{"compound": "gas-phase dissociative electron attachment e⁻ + AlMe3(py) → AlMe3⁻ + pyridine", "system": "py: pyridine", "method": "ωB97M-V//ωB97X-D3(BJ)", "remark": "not checked against measurements", "thermochemical onset at 0 K [eV]": 1.27}
{"compound": "dissociative electron attachment to gas-phase PbOCl yielding PbCl⁻ + O", "method": "PBE0-D3(BJ)//ωB97X-D3(BJ)", "remark": "not checked against measurements", "thermochemical onset at 0 K [eV]": 1.39}
{"compound": "gas-phase ion-pair formation e⁻ + MgH(OEt) → Mg(OEt)⁺ + H⁻ + e⁻", "method": "B2GP-PLYP-D3(BJ)//ωB97X-D3(BJ)", "remark": "not checked against measurements", "thermochemical onset at 0 K [eV]": 9.66}
{"compound": "electron-impact ion-pair formation from gas-phase GaH(OH2) giving Ga(OH2)⁺ and H⁻", "method": "ωB97M-V//ωB97X-D3(BJ)", "remark": "not checked against measurements", "thermochemical onset at 0 K [eV]": 7.17}
{"compound": "process C2H5Br(g) + e⁻ → CH3CHBr(g) + H⁺(g) + 2e⁻", "system": "parent molecule: bromoethane", "method": "ωB97M-V//ωB97X-D3(BJ)", "thermochemical onset at 0 K [eV]": 17.61}
{"compound": "electron-induced heterolysis CF3CN → CF3⁺ + CN⁻ in the gas phase", "system": "parent molecule: trifluoroacetonitrile", "method": "CCSD(T)//ωB97X-D3(BJ)", "remark": "not checked against measurements", "thermochemical onset at 0 K [eV]": 9.99}
{"compound": "gas-phase dissociative ionization e⁻ + CoCl2(NCMe) → CoCl(NCMe) + Cl⁺ + 2 e⁻", "system": "NCMe: acetonitrile", "method": "r²SCAN-D4//ωB97X-D3(BJ)", "remark": "not checked against measurements", "thermochemical onset at 0 K [eV]": 16.46}
{"compound": "the gas-phase dissociative ionization e⁻ + SiMe2(NEtMe) → SiMe(NEtMe) + CH3⁺ + 2 e⁻", "method": "B2GP-PLYP-D3(BJ)//ωB97X-D3(BJ)", "remark": "not checked against measurements", "thermochemical onset at 0 K [eV]": 11.80}
{"compound": "gas-phase dissociative electron attachment e⁻ + Ti(C5Me5) → Ti + C5Me5⁻", "method": "r²SCAN-D4//ωB97X-D3(BJ)", "remark": "not checked against measurements; a ground state's spin is unsure", "thermochemical onset at 0 K [eV]": 2.67}
{"compound": "the gas-phase dissociative ionization e⁻ + FeBr2(CO) → FeBr2 + CO⁺ + 2 e⁻", "method": "CCSD(T)//ωB97X-D3(BJ)", "remark": "not checked against measurements", "thermochemical onset at 0 K [eV]": 14.55}
{"compound": "dissociative electron attachment to gas-phase SnHBr3 yielding SnHBr2⁻ + Br", "method": "CCSD(T)//ωB97X-D3(BJ)", "remark": "not checked against measurements", "thermochemical onset at 0 K [eV]": -0.18}
{"compound": "the gas-phase dissociative electron attachment e⁻ + OEt → HCHO + CH3⁻", "system": "parent molecule: ethoxyl radical", "method": "PBE0-D3(BJ)//ωB97X-D3(BJ)", "remark": "not checked against measurements; a structure keeps a stray imaginary mode", "thermochemical onset at 0 K [eV]": 0.83}
{"compound": "gas-phase dissociative ionization e⁻ + nPrCOOH → CH3CH2CH2CO2⁺ (as loosely held pieces) + H + 2 e⁻", "system": "parent molecule: butyric acid", "method": "r²SCAN-D4//ωB97X-D3(BJ)", "thermochemical onset at 0 K [eV]": 10.73}
{"compound": "the gas-phase ion-pair formation e⁻ + GaCl3(thf) → GaCl2(thf)⁺ + Cl⁻ + e⁻", "system": "thf: tetrahydrofuran", "method": "PBE0-D3(BJ)//ωB97X-D3(BJ)", "remark": "not checked against measurements", "thermochemical onset at 0 K [eV]": 7.23}
{"compound": "gas-phase ion-pair formation e⁻ + InMe(NMe2)2 → InMe(NMe2)⁺ + NMe2⁻ + e⁻", "method": "PBE0-D3(BJ)//ωB97X-D3(BJ)", "remark": "not checked against measurements", "thermochemical onset at 0 K [eV]": 8.02}
{"compound": "the gas-phase dissociative ionization e⁻ + HfCp(NMe2)2 → Hf(NMe2)2⁺ + Cp + 2 e⁻", "method": "B2GP-PLYP-D3(BJ)//ωB97X-D3(BJ)", "remark": "not checked against measurements", "thermochemical onset at 0 K [eV]": 10.03}
{"compound": "loss of F⁻ from InF(OH)2 on gas-phase electron attachment to leave neutral In(OH)2", "method": "ωB97M-V//ωB97X-D3(BJ)", "remark": "not checked against measurements", "thermochemical onset at 0 K [eV]": 1.26}
{"compound": "gas-phase dissociative electron attachment e⁻ + GeH2(OMe) → GeH2⁻ + OCH3", "method": "r²SCAN-D4//ωB97X-D3(BJ)", "remark": "not checked against measurements", "thermochemical onset at 0 K [eV]": 1.37}
{"compound": "gas-phase dissociative ionization e⁻ + MoO2(OiPr) → MoO2⁺ + OiPr + 2 e⁻", "method": "r²SCAN-D4//ωB97X-D3(BJ)", "remark": "not checked against measurements", "thermochemical onset at 0 K [eV]": 13.14}
{"compound": "gas-phase DI channel e⁻ + NHBr → 2e⁻ + NH⁺ + Br", "method": "r²SCAN-D4//ωB97X-D3(BJ)", "remark": "not checked against measurements; a ground state's spin is unsure", "thermochemical onset at 0 K [eV]": 15.93}
{"compound": "the gas-phase dissociative ionization e⁻ + Al(NEt2)3 → Al(NEt2)2⁺ + NEt2 + 2 e⁻", "method": "r²SCAN-D4//ωB97X-D3(BJ)", "remark": "not checked against measurements", "thermochemical onset at 0 K [eV]": 9.19}
{"compound": "gas-phase dissociative ionization e⁻ + ZnEtCl → ZnCl⁺ + C2H5 + 2 e⁻", "method": "ωB97M-V//ωB97X-D3(BJ)", "remark": "not checked against measurements", "thermochemical onset at 0 K [eV]": 11.83}
{"compound": "the gas-phase dissociative electron attachment e⁻ + SiF(OSiH3) → Si(OSiH3)⁻ + F", "method": "CCSD(T)//ωB97X-D3(BJ)", "remark": "not checked against measurements", "thermochemical onset at 0 K [eV]": 5.79}
{"compound": "the gas-phase dissociative electron attachment e⁻ + RuMe(CO)2 → RuMe(CO)⁻ + CO", "method": "r²SCAN-D4//ωB97X-D3(BJ)", "remark": "not checked against measurements; a ground state's spin is unsure", "thermochemical onset at 0 K [eV]": 0.79}